DFT results

* clean Ge(001)-2×1, strained by −3.0% in its plane, neutral Bi atom on Ge's site, 1.20 nm² cell: HSE06-D3(BJ)//r2SCAN+rVV10 (remark: r2SCAN+rVV10 missed its lab check) E_seg(9→2), negative = favourable -0.88 eV, segregation energy from the ninth to the third atomic layer (between the dimer rows), negative if favourable -0.47 eV, energy of the atom in the fourth layer between the dimer rows relative to the ninth layer -0.44 eV, layer-9-to-layer-4 segregation energy, beneath-dimer-row position, negative values favour segregation -0.35 eV, energy change on moving the atom from the ninth to the sixth layer -0.21 eV
* clean C(001)-2×1 (diamond), neutral P atom on C's site, in-plane supercell area 1.01 nm²: RPBE//r2SCAN+rVV10 (remark: r2SCAN+rVV10 missed its lab check; a carrier lies partly on the slab's underside; a structure isn't fully relaxed; its electronic state is in doubt; the reference's carrier lies at the surface, so it depends on that one's depth) E_seg(9→2), negative = favourable -3.07 eV
* clean Si(001)-(2×1) with its surface layer replaced by Sb, neutral Bi atom on Si's site, in-plane supercell area 2.36 nm²: r2SCAN+rVV10 (remark: this method missed its lab check; includes a rearrangement of the surface) E_seg(9→2), negative = favourable -0.58 eV, E(layer 3, under a dimer row) − E(layer 9) 0.22 eV, layer-9-to-layer-4 segregation energy, beneath-dimer-row position, negative values favour segregation 0.17 eV